Simulation summary

## orthorhombic Zn$_{2}$PN$_{3}$ (Cmc2$_{1}$)
G0W0 with the Wannier-Mott model (from r2SCAN) results
remark: with the binding by the Wannier-Mott model
G0W0-BSE energy of the first direct exciton: 5.10 eV

## rhombohedral Sc$_{2}$GeTe$_{4}$ (R$\bar{3}$m)
G0W0 with the Wannier-Mott model (from r2SCAN) results
remark: with the binding by the Wannier-Mott model
G0W0-BSE energy of the first direct exciton: 1.70 eV